Crystal & Symmetry & System & Functional & Remark & Work function Φ [eV] \\
\hline
Ti$_4$GaAlN$_2$ (11$\bar{2}$0) surface & No. 187 & thickness t = 7.4 Å & r²SCAN & - & 3.27 \\
MgHf$_2$Pt$_4$Zn (10$\bar{1}$0) surface & No. 166 & thickness t = 3.9 Å & r²SCAN & - & 4.10 \\
CdSn$_4$Te$_5$ (110) surface & No. 139 & thickness t = 9.4 Å & BEEF-vdW & - & 4.26 \\
TiTa2WN4 & P3m1 & (11-20) surface, 4.3 Å film & HSE & - & 4.12 \\
Sr$_2$Pt$_2$InSn$_3$ (010) surface & No. 8 & thickness t = 8.9 Å & GGA-PBEsol & - & 3.79 \\
CePdAl$_3$ (100) surface & No. 107 & thickness t = 10.6 Å & GGA-PBEsol & - & 4.11 \\
Rh$_2$NiAl (110) surface & No. 225 & thickness t = 10.4 Å & HISS & - & 4.59 \\
HfZrMoZn (110) surface & No. 216 & thickness t = 9.3 Å & optB88-vdW & - & 4.43 \\
RhNiSi4 & R-3m & (11-20) surface, 3.9 Å film & GGA-PBEsol & - & 4.66 \\
Ti$_2$V$_2$W$_3$ (10$\bar{1}$1) surface & No. 166 & thickness t = 3.7 Å & HSE & - & 3.58 \\
SrAuZn2Sn & I4mm & (100) surface, 8.9 Å film & GGA-PBEsol & - & 3.36 \\
Mn$_2$FeSn (110) surface & No. 216 & thickness t = 8.4 Å & r²SCAN & - & 4.35 \\
Y$_2$Ni$_2$Se (10$\bar{1}$1) surface & No. 166 & thickness t = 13.4 Å & HSE & - & 2.69 \\
Ni$_3$In$_4$ (110) surface & No. 12 & thickness t = 7.8 Å & r²SCAN & - & 4.23 \\
HfPd$_2$Au$_6$ & - & slab cut parallel to the (100) plane, approximately 12 Å thick, indexed in the ordered unit cell, with Hg on the outermost Au sites & GGA-PBEsol & - & 4.42 \\
PdNi$_4$S$_8$ (001) surface & No. 216 & thickness t = 9.4 Å & r²SCAN & - & 5.54 \\
CoAu$_2$CuSn$_4$ (11$\bar{2}$0) surface & No. 156 & thickness t = 10.3 Å & MS1 & - & 4.49 \\
TaSn$_2$ (101) surface & No. 140 & thickness t = 8.6 Å & r2SCAN+SOC & - & 4.36 \\
Rh$_2$CoAl (110) surface & No. 225 & thickness t = 6.3 Å & HSE & doubtful & 4.61 \\
TaNb2As & I-4 & (110) surface, 14.5 Å film & GGA-PBEsol & - & 3.82 \\
CrTaC$_2$ (110) surface & No. 123 & thickness t = 8.6 Å & GGA-PBEsol & - & 4.07 \\
Cu2SiTe3 & Cc & (010) surface, 18.7 Å film & DFT-LDA & doubtful & 4.92 \\
Co$_2$AgAl$_3$ (110) surface & No. 123 & thickness t = 6.0 Å & HSE & - & 4.61 \\
MgAu$_2$ZnAl (11$\bar{2}$0) surface & No. 156 & thickness t = 6.7 Å & GGA-PBEsol & doubtful & 4.34 \\
Sr2SnSb2 & P4/mbm & (100) surface, 8.2 Å film & MS-B86bl & - & 2.52 \\
Mg$_3$Y$_3$AuCu$_2$ (10$\bar{1}$0) surface & No. 189 & thickness t = 6.4 Å & rev-vdW-DF2 & - & 3.12 \\
PtPdCu$_2$ (110) surface & No. 225 & thickness t = 4.2 Å & GGA-PBEsol & - & 5.30 \\
Cs$_3$PtO$_4$ (100) surface & No. 139 & thickness t = 6.7 Å & SOGGA & - & 3.62 \\
ScTe$_3$ & No. 63 & nanosheet, 1L nanosheet & HSE06+D3(BJ) & - & 4.78 \\
MnFe$_2$CoNi$_2$ (110) surface & No. 99 & thickness t = 5.2 Å & HSE & - & 4.31 \\
Ti$_5$Sn (100) surface & No. 65 & thickness t = 8.0 Å & GGA-PBEsol & - & 4.06 \\
YAlSi (110) surface & No. 109 & thickness t = 7.2 Å & r²SCAN & - & 3.90 \\